Computed values

crystal  method  remark  energy change on moving the defect from bulk WSi2 to the boundary (negative if energetically favourable) [eV]
diffusion of the pair of substitutional S and a vacancy on Si sites along the (114)[1-10] symmetric tilt grain boundary in C11b WSi2  r²SCAN  not checked against measurements  -2.73